Simulation summary

formula	space group	system	functional	remark	result
O vacancy with added S near the amorphous HfO<sub>2</sub>/amorphous In<sub>2</sub>O<sub>3</sub> interface	-	0.0 Å deep in a-HfO<sub>2</sub>, measured from interface 1	r²SCAN	one site in one model; a lower state of another sort isn't counted; a lower structure may be missing; the defect moves or rebonds away from this site; includes a wider rearrangement of the stack; an unsure charge correction; its depth differs with its charge; not checked against measurements	binding energy of S relative to a free S atom (positive if bound), Fermi level at the VBM of amorphous In<sub>2</sub>O<sub>3</sub> 6.08 eV; dissociation energy for release of a free S atom, E<sub>F</sub> at midgap of a-In<sub>2</sub>O<sub>3</sub> 3.83 eV
Ge(111), with one Br on each top Ge atom	-	etch step (*Ge)3GeBr + HF(g) → (*Ge)3GeF + HBr(g) (HF replacing Br), 1.25 nm² cell	transition-state theory on ωB97M-V//r2SCAN+rVV10	r2SCAN+rVV10 missed its lab check on barriers; a higher saddle may lie on the way	log10 of the rate per vacant site in s⁻¹ for barrier crossing from the gas phase, 1 Torr and 25 °C -20.7; log10 of the rate per vacant site in s⁻¹ for barrier crossing from the gas phase, 1 Torr and 250 °C -10.6; log10 of the rate per vacant site in s⁻¹ for barrier crossing from the gas phase, 1 Torr and 600 °C -5.2; log10 of the rate constant (s⁻¹) from the adsorbed state at 25 °C -14.8; log10 of the rate constant (s⁻¹) from the adsorbed state at 250 °C -3.8
B at the coincidence interface of Cu(111) with Ti-terminated TiN(111)	-	one solute atom per 0.66 nm², matched at 4:3 surface cells, rotated by 30°, TiN strained by -2.4% and -2.4%	GGA-PBEsol	not checked against measurements; an idealized interface, with no sites tried inside the TiN	solute binding energy at the most stable site relative to an interstitial site in bulk Cu, negative if bound -1.29 eV
diamond cubic Si	Fd-3m	Pt on Si's site next to S on Si's site, charge 0, spin 1, about C3v symmetry, nucleus: Si with 4 Si at 2.36 Å, 5.94 Å from the atom with the most spin, mean of 6 alike	DD-PBE0 on HSE06 geometries	the ground state is unsure; sensitive to the k-mesh	Voronoi spin population of the atom 0.036 electrons
single Cu_N substitutional defect in the first atomic layer of TiN(100)	-	Cu moves off-site on relaxation	RPBE on rescaled rev-vdW-DF2 geometries	the same calculation in rev-vdW-DF2 missed its lab check on pure metals	energy to substitute Cu for N, with Cu from Cu(s) and N released as gaseous NH<sub>3</sub> minus 3/2 H<sub>2</sub> 2.05 eV
β-Si3N4(0001) with 6.0 OH and 6.0 NH per nm²	-	etch step (*N)2(*NH)Si(OH) + HF(g) + H2O(g) → (*N)(*NH)SiF(OH) + *NH + H2O(g) (HF breaking the Si-N back bond (to *N), with H2O as the proton's relay), 1.50 nm² cell	r2SCAN+rVV10	not checked against measurements; the surface is metastable, as it has a lower form	co-adsorption energy of the two reactant molecules (negative if bound) -1.31 eV; ΔE (separated reactants → separated products) -0.15 eV; reaction energy from separated reactants to separated products at the most favorable site found -0.35 eV; energy of reaction from infinitely separated reactants to surface-bound products prior to desorption -0.69 eV
V diffusion along the Σ7 (21-30)[0001] symmetric tilt grain boundary in hcp Ru	-	-	RPBE	the same calculation in r2SCAN missed its lab check; may depend on the cell's width	V interstitial(cy) migration barrier along [4-510] 3.11 eV
monoclinic zirconium(IV) oxide	-	iridium at the zirconium position, charge +2, spin 3/2, about C1 symmetry, nucleus: Zr with 7 O at 2.03 to 2.42 Å, 3.4 Å from the atom with the most spin	HSE06	hardly checked against measurements for such a metal; the isotropic part lacks core polarization	anisotropic component (A∥ − A<sub>iso</sub>)/2 of the ⁹¹Zr hyperfine tensor -0.76 MHz
GaAl7N8	Cm	C on N's site, an ordered alloy, on the 2a site with 3 Al + 1 Ga neighbours at a mean 1.91 Å	HSE06	a charge may not be stable; the host's gap may be too narrow; not checked against measurements	E(+1/+3) - E<sub>VBM</sub> 0.22 eV; E<sub>CBM</sub> - E(+1/+3) 5.01 eV
clean MgO(100)	-	ordered monolayer of the amine C6H7N (R-NH2 → RNH2*, R = phenyl), packing density 3.25 molecules/nm², 2 per supercell	BEEF-vdW on rev-vdW-DF2 geometries	not checked against measurements	reaction energy per molecule relative to the uncoated surface and gas-phase molecules (negative = favorable) -0.73 eV
unsupported 6-cation-layer HfO<sub>2</sub> (001) slab cleaved from the monoclinic P21/c phase	-	2×1 surface cell, unpassivated surfaces, 1 Nb_Hf and 1 N_O co-doping per 53 Å² supercell, dopants in the central layers of the slab	r2SCAN+rVV10	not checked against measurements	effective coordination number averaged over Nb sites 5.7; average Nb bond length 2.034 Å; average q<sub>Bader</sub>(Nb) 2.74 e; average cation coordination of N 4; average N bond length 2.170 Å; average q<sub>Bader</sub>(N) -1.58 e
pristine AlN(10-10)	-	C atom (in C2H6N; bonded to 3 H and N; C-N 1.45 Å) of reacted HfCp(NMe2)3 (split into C9H17HfN2 (on Al and N) and C2H6N (on Al)), adsorbed at a surface density of 0.59 × 10¹⁴ per cm²	HSE06 ΔSCF on r2SCAN+rVV10 geometries	its lab check passed, but had no case like this; other products may be lower	C 1s binding energy (referenced to the vacuum level of the adsorbate-free surface, calibrated to one measured line) 289.92 eV
amorphous indium zinc oxide with an atomic In:Zn ratio of 1:5	-	Zn atom (bonded to 4 O; 3.75 Å from the defect) at an O vacancy (charge +2; the missing O was bonded to 4 Zn; nearest metals Zn at 2.2 Å, Zn at 2.2 Å, Zn at 2.3 Å, Zn at 2.6 Å and In at 2.9 Å)	r²SCAN	such values missed their lab check; a learned potential made the glass	nuclear quadrupole coupling constant C_Q of ⁶⁷Zn 18.6 MHz; electric field gradient asymmetry parameter 0.34
SiH<sub>2</sub>CH<sub>3</sub> on Si-terminated tetragonal MoSi<sub>2</sub>(112) with 4.0 N(CH<sub>3</sub>)<sub>2</sub> nm⁻² preadsorbed	-	1.24 nm² of surface per periodic cell	rev-vdW-DF2	-	d<sub>min</sub>(Si_ads-Si_surf) 2.38 Å; r(C–H) within the adsorbate 1.10 Å; r(C–Si) within the adsorbate 1.89 Å; r(Si–H) within the adsorbate 1.50 Å
RuCp2 adsorbed on hydroxylated α-Al2O3(0001), with 5.1 terminal OH and 5.1 bridging OH per nm²	-	not dissociated, surface concentration 0.73E14 cm-2	r2SCAN+rVV10	not checked against measurements; a bond of the surface opens	adsorbate binding energy E<sub>b</sub> (more negative = stronger binding) -0.99 eV
MoCl<sub>4</sub> (g) + 2 BH<sub>3</sub> (g) = Mo (s) + 2 BHCl<sub>2</sub> (g) + 2 H<sub>2</sub> (g)	-	-	r2SCAN+rVV10//rev-vdW-DF2	this method missed its lab check, putting depositions too far uphill	electronic reaction energy ΔE<sub>r</sub> -2.72 eV; reaction free energy at 200 °C with each gas at 1 bar -3.19 eV; reaction free energy at 300 °C with each gas at 1 bar -3.27 eV; reaction free energy at 400 °C with each gas at 1 bar -3.35 eV
ferroelectric LiNbO3	R3c	interstitial Ag	DD-RSH-CAM	a lower state may be missing; less sure for a partly filled d or f shell; the guest may have taken a host atom's site; this method missed its lab check	E(0/+1) - E<sub>VBM</sub> 5.24 eV; E<sub>CBM</sub> - E(0/+1) 0.96 eV; E(-1/0) - E<sub>VBM</sub> 5.68 eV; E<sub>CBM</sub> - E(-1/0) 0.52 eV
m-hafnium(IV) oxide	-	titanium at the hafnium position neighboring lutetium at the hafnium position, charge 0, spin 1/2, about C1 symmetry, nucleus: O with 1 Ti at 2.08 Å and 2 Hf at 2.23 to 2.27 Å, with the most spin	HSE06	-	¹⁷O principal hyperfine coupling constant (smallest in magnitude) 72.7 MHz; ¹⁷O HFC principal value A<sub>ii</sub> (second largest in magnitude) 74.3 MHz; ¹⁷O HFC principal value A<sub>ii</sub> (greatest in magnitude) -294 MHz; core correction A<sub>1c</sub> to the ¹⁷O Fermi-contact hyperfine coupling 105 MHz
amorphous mixed oxide of indium, gallium and zinc in the atomic proportions 3:1:1	-	O atom (bonded to 2 In and 1 Zn; 3.66 Å from the defect) at an O vacancy holding one H (charge -1; as H on metal; the missing O was bonded to 3 In and 1 Zn; nearest metals In at 2.0 Å, Zn at 2.2 Å, In at 2.3 Å, In at 2.3 Å and Ga at 3.0 Å)	r²SCAN	such values missed their lab check; a learned potential made the glass; it may ionize in a larger cell; metals trap two of the electrons, and in HSE06 such forms are almost never as stable as charge +1; includes a lasting rearrangement of the glass	¹⁷O quadrupole coupling constant (C_Q) 5.98 MHz; electric field gradient asymmetry parameter 0.24
o-Hf<sub>0.5</sub>Zr<sub>0.5</sub>O<sub>2</sub>(100)/a-SiO<sub>2</sub> heterostructure	-	O atom (bonded to 2 Zr at 2.08 to 2.41 Å and 2 Hf at 2.16 to 2.30 Å; 2.3 Å from the defect's centre; 5.2 Å into the orthorhombic Hf0.5Zr0.5O2 from the interface) at an O vacancy (charge +2; 4.5 Å into the orthorhombic Hf0.5Zr0.5O2 from the interface) in a stack	PBEsol ΔSCF on HSE06 geometries	atoms' shifts narrowly missed their lab check; one small model of the interface; the alloy is an ordered stand-in; includes a wider rearrangement of the stack	ΔBE (O 1s, same atom, with defect minus without) 0.38 eV; O 1s chemical shift due to initial-state effects, relative to the same atom in the defect-free system 0.48 eV; final-state component of the O 1s CLS vs. the same atom in the defect-free cell -0.10 eV
OH-terminated α-cristobalite SiO<sub>2</sub>(101), 4.9 single SiOH/nm²	-	reaction O-Co(C5H5)* + N2H4 → O-Co(NHNH2)* + CpH (co-reactant's ligand exchange; following O-H* + CoCp2 → O-Co(C5H5)* + CpH; the grafted Co is bonded to one O and one OH of the surface), cell cross-section 1.63 nm² parallel to the surface	ωB97M-V//r2SCAN+rVV10	not checked against measurements; its electronic state is in doubt; other bonds change too; the reference surface isn't in its lowest form	ΔE<sub>rxn</sub> from the separated reactants to the separated products 0.07 eV; desorption energy E<sub>des</sub> (gaseous product) -0.16 eV
Nb_Hf near the a-HfO<sub>2</sub>/a-SiO<sub>2</sub> interface	-	z = 0.2 Å into a-HfO<sub>2</sub> (z = 0 at interface 2), bonding neighbors: 7 O	HSE06	one site in one model	integrated spin density in charge state -2 1 Bohr magnetons; closest-neighbor bond length of the Nb atom, to O, charge state -2 2.012 Å; IAO partial charge on Nb (charge state -2) 1.09 e; largest local magnetic moment by Hirshfeld analysis, on Nb, charge state -2 0.86 Bohr magnetons
wurtzite gallium mononitride	#186	oxygen at the nitrogen position neighboring manganese at the gallium position, charge +1, spin 2, about Cs symmetry, nucleus: Ga with 4 N at 1.94 to 1.95 Å, 3.11 Å from the atom with the most spin, mean of 2 alike	r2SCAN on HSE06 geometries	-	⁶⁹Ga nuclear quadrupole coupling eQV_zz/h 4.87 MHz; Voronoi spin population of the atom 0.012 electrons
HfO<sub>2</sub> (polar orthorhombic Pca2₁) doped with La on 6.25% of the cation sublattice and charge-balanced by vacancies on 1.56% of O sites	-	(001) film, 0% biaxial strain, Hf<sub>30</sub>La<sub>2</sub>O<sub>63</sub> SQS cell, homogeneous polarization switching with polar and spacer layers interchanged	r2SCAN+rVV10	-	transition-state volume per cation 34.19 Å³; calculated band gap (at the transition state) 3.75 eV
elementary reaction Al(CH<sub>3</sub>)<sub>3</sub>* → Al(CH<sub>3</sub>)<sub>2</sub>* + CH<sub>3</sub>* on the Al-terminated (001) surface of θ-phase CuAl<sub>2</sub> with iodine preadsorbed at 6.8 atoms/nm²	-	1.46 nm² of surface per periodic cell	r2SCAN+rVV10//rev-vdW-DF2	the same calculation in rev-vdW-DF2 missed its lab check on clean surfaces' barriers; the surface itself rearranges; the layer rearranges into a higher form than its reference, and a lower one may exist; only an estimate, as no saddle converged; it binds differently on the clean surface	transition-state energy relative to that on the clean surface, both referenced to the gas phase 1.37 eV
amorphous gallium zinc oxide with an atomic Ga:Zn ratio of 5:1	-	O atom (bonded to 3 Ga; 2.50 Å from the defect) at interstitial H (charge -1; as H on metal; nearest metals Ga at 1.6 Å, Ga at 2.3 Å, Ga at 2.6 Å, Ga at 3.0 Å and Ga at 3.2 Å)	LAK on r2SCAN geometries	such values missed their lab check; a learned potential made the glass; usually not the lowest form at this charge	¹⁷O quadrupole coupling constant (C_Q) 5.69 MHz
F on O's site in amorphous Ga-Zn oxide (Ga:Zn = 1:2)	-	at an O site originally bonded to Ga at 1.89 Å, Zn at 1.96 Å, Zn at 2.01 Å, Zn at 2.02 Å	HISS	a learned potential made the glass; not checked against measurements; one site in one model	Fermi level, counted upwards from the conduction band minimum, at which the ion takes two electrons and parts into a neutral O vacancy and a distant ion (charge +1) 0.06 eV
single Zn_Si defect in the first atomic layer of Ti<sub>5</sub>Si<sub>3</sub>(0001) (Si/Ti termination)	-	-	rev-vdW-DF2	this method missed its lab check on pure metals	substitution energy E<sub>sub</sub> (Zn on the Si site, elemental solid reference states) 1.50 eV; energy change on moving the impurity to this site from an equivalent site 5.1 Å below the surface -0.30 eV
aqueous Si-O scission with the H<sub>3</sub>PO<sub>4</sub>/H<sub>3</sub>O⁺ pair as the etchant (Si(OH)<sub>2</sub>F-OSi(OH)<sub>3</sub> cluster for SiO<sub>2</sub>)	-	3 extra explicit H2O, [preassociated etchant] = 1 M, associative mechanism	LC-ωPBE-D3(BJ)/SMD//B3LYP-D4	this method missed its lab check	ΔG of the reactant complex vs. separated reactants (25 °C) 10.9 kJ mol⁻¹; Gibbs free energy of the first transition state (Si-O bond formation) relative to the separated reactants at 25 °C 53.8 kJ mol⁻¹; ΔG of the first intermediate (adduct) vs. separated reactants at 25 °C 35.4 kJ mol⁻¹; relative free energy of the second transition structure (H transfer) at 25 °C, with the sum of the isolated reactants set to zero 60.1 kJ mol⁻¹; Gibbs free energy of the second intermediate (adduct) relative to the separated reactants at 25 °C 53.6 kJ mol⁻¹; G(TS3, Si-O breaking) − ΣG(isolated reactants) at 25 °C 55.7 kJ mol⁻¹
InMe3 adsorbed on fluorinated rutile GeO2(110), with 5.6 terminal F and 5.6 bridging F per nm²	-	coverage 0.93 per nm², reacted: split into InC2H6 (on F) and CH3F (with F from the surface, unbound), 1 In-C bond opened	RPBE-D3//r2SCAN+rVV10	not checked against measurements; depends on the slab's thickness; other products may be lower	reactive adsorption energy from the gas (negative if exothermic) -2.06 eV
CoCp2 adsorbed on Co/Si-terminated CoSi(100) precovered with 3.8 I per nm²	-	1.56 nm² of surface per periodic cell	optB88-vdW//rev-vdW-DF2	the same calculation in rev-vdW-DF2 missed its lab check on clean surfaces; the search may have missed a lower arrangement of the layer	adsorption energy ΔE<sub>ads</sub> (exothermic negative) -2.33 eV; ΔΔE_ads vs. clean surface (positive = weaker binding) -0.92 eV
amorphous gallium zinc oxide with an atomic Ga:Zn ratio of 1:1	-	Zn atom (bonded to 5 O; to 4 O without the defect; 2.47 Å from the defect) at an O vacancy (charge +2; the missing O was bonded to 1 Ga and 2 Zn; nearest metals Zn at 2.5 Å, Zn at 2.5 Å, Ga at 2.8 Å, Ga at 3.1 Å and Ga at 3.4 Å)	HSE06 on r2SCAN geometries	such values missed their lab check; a learned potential made the glass; includes a lasting rearrangement of the glass	nuclear quadrupole coupling constant C_Q of ⁶⁷Zn 34.4 MHz